Q: What does ωB97M-V//ωB97X-D3(BJ) give for the gas-phase silylation Mo((CH3)3CN)2(N(CH3)2)2 + Si2H6 → Mo((CH3)3CN)2(N(CH3)2)(SiH3) + SiH3N(CH3)2?
A: The Eckart tunneling factor at the highest transition state (100 °C) is 1, the Eckart tunneling factor at the highest transition state (200 °C) is 1, the Eckart tunneling factor at the highest transition state (300 °C) is 1 and the Eckart tunneling factor at the highest transition state (400 °C) is 1.

Q: What does ωB97M-V/SMD//B3LYP-D4 give for the aqueous cleavage of the Si-Si bond of Si(OH)3-SiH3 (a cluster model of silicon) by water (3 further explicit waters, in pure water, associative path) (remark: this method missed its lab check; the change with temperature is unreliable)?
A: The Gibbs energy barrier at 80 °C (largest rise from the reactants or any minimum reached first) is 107.3 kJ/mol, the log10 of the Eyring rate per bond in s⁻¹ (80 °C, in pure water) is -3.0, the Gibbs energy barrier at 160 °C (largest rise from the reactants or any minimum reached first) is 121.7 kJ/mol and the log10 of the Eyring rate per bond in s⁻¹ (160 °C, in pure water) is -1.7.

Q: What does r2SCAN ΔSCF on r2SCAN+rVV10 geometries give for an O atom (in C4H11O3Si; bonded to C and Si; accepting an H bond from O) of the adsorbed product of the step O-Si(OEt)3* + H2O → O-Si(OH)(OEt)2* + EtOH (earlier: Si(OEt)4 binds at O-H and loses OEt as EtOH) on α-cristobalite SiO2 (101) with silanol number αOH = 4.9 nm⁻² (single silanols) (coverage 0.61 per nm²) (remark: not checked against measurements; the product may have lower forms)?
A: The core-level O 1s binding-energy shift (relative to O bonded to C and Si in gaseous Si(OEt)4) is 0.64 eV, the initial-state part of the O 1s shift (relative to O bonded to C and Si in gaseous Si(OEt)4) is 1.23 eV and the final-state (screening) part of the O 1s shift (relative to O bonded to C and Si in gaseous Si(OEt)4) is -0.59 eV.

Task: estimate the r2SCAN-D4//ωB97X-D3(BJ) result for gaseous PdO⁺ (quartet, cation of: palladium monoxide) (remark: the doublet is spin-contaminated, so the true gap may differ much).
Answer: electronic energy of the doublet relative to the quartet 0.41 eV

Q: What does ωB97M-V/SMD//B3LYP-D4 give for the aqueous oxidation of the Si-Si bond of SiH(OSiH3)2-SiH3 (a cluster model of silicon's native oxide) by peracetic acid (3 further explicit waters, etchant at 1 mol/L, multistep oxidation) (remark: this method missed its lab check)?
A: The gas-phase electronic part of the Gibbs energy barrier at 25 °C is 54.3 kJ/mol, the continuum solvation part of the Gibbs energy barrier at 25 °C is -35.0 kJ/mol, the zero-point part of the Gibbs energy barrier at 25 °C is 1.5 kJ/mol, the thermal enthalpy part of the Gibbs energy barrier at 25 °C is -2.9 kJ/mol and the entropic (-TΔS) part of the Gibbs energy barrier at 25 °C is 63.5 kJ/mol.

Task: estimate the r2SCAN result for an In atom (bonded to 5 O; 3.32 Å from the defect) at interstitial H (charge +1; as a hydroxyl; nearest metals In at 2.7 Å, In at 2.7 Å, In at 2.8 Å, In at 3.1 Å and In at 3.3 Å) in In2O3 in the amorphous phase (remark: such values missed their lab check, which had only other elements; a learned potential made the glass; includes a lasting rearrangement of the glass).
Answer: quadrupole coupling C_Q of ¹¹⁵In 357 MHz and field-gradient asymmetry η 0.84

Task: estimate the HSE06 result for wurtzite GaN with 66.7% Sc on the cation sublattice (stress-free, one quasi-random Sc32Ga16N48 cell, single domain) (remark: not checked against measurements).
Answer: elastic constant C11 264 GPa, elastic constant C12 174 GPa, elastic constant C13 121 GPa, elastic constant C33 148 GPa and elastic constant C44 124 GPa

Q: What does r2SCAN+rVV10//rev-vdW-DF2 give for the reaction Rh(CH2CHCHCH2)(Cp)* → Rh(CH2CHCHCH2)* + (Cp)* on Rh(211) (remark: the same calculation in rev-vdW-DF2 missed its lab check; no saddle, and the path may rise further; the slab's lower magnetic state isn't used)?
A: The energy of the proposed path's top above the adsorbed reactant is 0.12 eV and the energy of the proposed path's top relative to the gas-phase reactant is -4.26 eV.

Q: What does r2SCAN+rVV10 give for a-Si3N4 with mixed NH2/NH termination (restructured, 2.6 NH2 groups/nm² exchanged for Cl) (1.16 nm² cell) (remark: one patch of a glass that a learned potential made)?
A: The number of broken back bonds in the cell is 0.0.

Q: What does LC-ωPBE-D3(BJ)/SMD//B3LYP-D4 give for the attack of aqueous F⁻, accompanied by NH4⁺, that breaks the Si–Si bond of the Si cluster model Si(SiH3)F2-SiH3 (3 further explicit waters, etchant at 1 mol/L, its parts already together, an alternative to the lowest path found, associative path) (remark: this method missed its lab check; rough, as a constrained structure stands in for a saddle)?
A: The Gibbs energy barrier at 25 °C (largest rise from the reactants or any minimum reached first) is 80.6 kJ/mol.

Q: What does ωB97M-V/C-PCM//B3LYP-D4 give for aqueous-phase silicon–oxygen bond scission by HF with H3O⁺ participation in silicon oxynitride modeled as the Si(NH2)3-OSiH3 cluster (3 further explicit waters, etchant at 1 mol/L, its parts already together, associative path) (remark: this method missed its lab check)?
A: The Gibbs energy of the fourth intermediate relative to the separated reactants (adduct, 25 °C) is -87.7 kJ/mol, the Gibbs energy of the fifth transition state relative to the separated reactants (H transfer, 25 °C) is -80.5 kJ/mol, the Gibbs energy of the fifth intermediate relative to the separated reactants (adduct, 25 °C) is -80.2 kJ/mol, the Gibbs energy of the sixth transition state relative to the separated reactants (Si-O breaks, 25 °C) is -80.3 kJ/mol and the Gibbs energy of the product complex relative to the separated reactants (25 °C) is -163.1 kJ/mol.

Task: estimate the RPBE//r2SCAN+rVV10 result for the removal of one surface atom as RuF5(g) on bare RuAl(110) following fluorine adsorption, 12.0 × 10¹⁴ cm⁻² F added (1.00 nm² cell) (remark: not checked against measurements; a rebuilt layer, which a real surface needn't reach; an upper bound; r2SCAN+rVV10's magnetism here may be an artefact).
Answer: removal energy (at the easiest site found, with any ligands taken from the surface) 11.94 eV